Simulation summary

Calculations on Hf4ZrS6Se4 (space group P3m1) (at p = 1 GPa) with HSE06+D3 yield a calculated Eg^dir of 2.028 eV and a harmonic mean of the directional hole effective masses of 0.341 m_e.
With HSE06 hybrid DFT, we obtain for Al7N3Sb2As2 (space group P1) (on the lattice of Ga7N3Sb2As2) an energy at which optical absorption first reaches 10 per micrometre of 2.207 eV, a spectral reflectance at 589 nm of 34.03 %, a 589 nm refractive index of 3.766, an Im(ñ) at 589 nm of 0.348, a 193 nm refractive index of 1.814 and an Im(ñ) at 193 nm of 2.285.
Calculations on FeCo3Pt (space group P21/m) (at p = 8 GPa) with PET-OMat-S (machine-learned potential) yield a volume of 11.0 Å³ per atom.
With PBEsol+U, we obtain for Pb3TaTi2O9 (space group P-3m1) a mean density of states in a window of roughly ±0.4 eV centred on EF of 0.283 states/eV per atom.